At the HSE06 on r²SCAN+rVV10 geometries level, Sc-doped wurtzite GaN with Sc on 33.3% of cation sites, confined to alternate (0001) planes (unstressed, Ga32Sc16N48 simulation cell, polarization switching of 48 f.u. along the lowest unconstrained path identified) shows a calculated band gap (at the transition state) of 3.0 eV. According to HSE06 on r²SCAN+rVV10 geometries, Hf0.5Zr0.5O2 in the antipolar Pbca structure, dual-substituted on the cation sublattice with 9.38% Y and 9.38% P (fully relaxed, single Hf13Zr13Y3P3O64 SQS) (remark: not checked against measurements) has a calculated band gap (counting any defect levels) of 5.1 eV.